Computed values

[HSE06 with spin–orbit coupling] Hg₀.₁₈₇₅Zn₀.₃₇₅Mg₀.₄₃₇₅Se/HgCdS (68.75% Hg) heterojunction, pseudomorphic on InP(001): electron barrier from the first layer into the second = -1.169 eV, hole barrier from the first layer into the second = -0.115 eV, calculated first layer's gap = 2.097 eV, calculated second layer's gap = 0.813 eV
[a dielectric-dependent hybrid with spin–orbit coupling] β-AlIn0.5Ga0.5O3/β-(Al0.125Ga0.875)2O3 heterojunction, pseudomorphic on β-(Al0.125Ga0.875)2O3(010): electron barrier from the first layer into the second = 0.236 eV, calculated first layer's gap = 5.156 eV, calculated second layer's gap = 5.310 eV
[HSE06 with spin–orbit coupling] Hg₀.₀₆₂₅Cd₀.₉₃₇₅S₀.₈₇₅Te₀.₁₂₅/CdSSe (43.75% Se) heterojunction, pseudomorphic on InP(110): electron barrier from the first layer into the second = 0.036 eV, hole barrier from the first layer into the second = 0.143 eV, calculated first layer's gap = 1.531 eV, calculated second layer's gap = 1.710 eV
[a dielectric-dependent hybrid with spin–orbit coupling] SrTiO₃/La₀.₅Y₀.₅Al₀.₂₅Sc₀.₇₅O₃ heterojunction, pseudomorphic on La₀.₅Y₀.₅Al₀.₂₅Sc₀.₇₅O₃(001) (remark: this method failed a lab check: barrier for electrons): electron barrier from the first layer into the second = 2.736 eV
[HSE06 with spin–orbit coupling] AlAs0.125P0.875/Al0.5Ga0.5P on Al0.5Ga0.5P(001): electron barrier from the first layer into the second = 0.312 eV, hole barrier from the first layer into the second = -0.179 eV, calculated first layer's gap = 2.100 eV, calculated second layer's gap = 2.233 eV
[HSE06 with spin–orbit coupling] AlAs/Al0.5Ga0.5As on AlAs(001): electron barrier from the first layer into the second = 0.254 eV, hole barrier from the first layer into the second = -0.302 eV, calculated first layer's gap = 1.992 eV, calculated second layer's gap = 1.945 eV
[a dielectric-dependent hybrid with spin–orbit coupling] β-Ga₂O₃/β-(In₀.₁₂₅Ga₀.₈₇₅)₂O₃ heterojunction, pseudomorphic on β-Ga₂O₃(−201): electron barrier from the first layer into the second = -0.035 eV, calculated first layer's gap = 5.050 eV, calculated second layer's gap = 4.871 eV
[HSE06 with spin–orbit coupling] CdTe/HgCdTe (25% Hg) heterojunction, pseudomorphic on CdTe(110): electron barrier from the first layer into the second = -0.329 eV, hole barrier from the first layer into the second = -0.133 eV, calculated first layer's gap = 1.266 eV, calculated second layer's gap = 0.805 eV
[HSE06 with spin–orbit coupling] MgZnO (31.25% Mg)/ZnO heterojunction, pseudomorphic on GaN(10−10): electron barrier from the first layer into the second = -0.390 eV, calculated first layer's gap = 3.129 eV, calculated second layer's gap = 2.475 eV
[HSE06 with spin–orbit coupling] GaAsP (93.75% P)/GaAsP (18.75% P) heterojunction, pseudomorphic on GaP(001): electron barrier from the first layer into the second = -0.007 eV, hole barrier from the first layer into the second = -0.549 eV, calculated first layer's gap = 2.154 eV, calculated second layer's gap = 1.597 eV
[HSE06 with spin–orbit coupling] AlAsSb (62.5% Sb)/GaAsSb (81.25% Sb) heterojunction, pseudomorphic on InAs₀.₈₁₂₅P₀.₁₈₇₅(110): electron barrier from the first layer into the second = -0.463 eV, hole barrier from the first layer into the second = -0.553 eV, calculated first layer's gap = 1.498 eV, calculated second layer's gap = 0.482 eV
[HSE06 with spin–orbit coupling] AlAs0.875P0.125/Al0.6875Ga0.3125As on GaAs(001): electron barrier from the first layer into the second = 0.219 eV, hole barrier from the first layer into the second = -0.238 eV, calculated first layer's gap = 1.974 eV, calculated second layer's gap = 1.954 eV
[HSE06 with spin–orbit coupling] In0.875Ga0.125As/In0.125Al0.5625Ga0.3125Sb on AlSb(001): electron barrier from the first layer into the second = 1.371 eV, hole barrier from the first layer into the second = -0.274 eV, calculated first layer's gap = 0.119 eV, calculated second layer's gap = 1.216 eV
[HSE06 with spin–orbit coupling] In₀.₃₁₂₅Al₀.₅₆₂₅Ga₀.₁₂₅As/InP heterojunction, pseudomorphic on InP(001): electron barrier from the first layer into the second = -0.315 eV, hole barrier from the first layer into the second = 0.223 eV, calculated first layer's gap = 1.477 eV, calculated second layer's gap = 1.384 eV
[HSE06 with spin–orbit coupling] InP/GaAsSb (75% Sb) heterojunction, pseudomorphic on InP(001): electron barrier from the first layer into the second = 0.303 eV, hole barrier from the first layer into the second = -1.053 eV, calculated first layer's gap = 1.384 eV, calculated second layer's gap = 0.634 eV
[HSE06 with spin–orbit coupling] CdMgSe (12.5% Cd)/ZnSeTe (37.5% Te) heterojunction, pseudomorphic on InP(001): electron barrier from the first layer into the second = -0.064 eV, hole barrier from the first layer into the second = -1.246 eV, calculated first layer's gap = 3.148 eV, calculated second layer's gap = 1.838 eV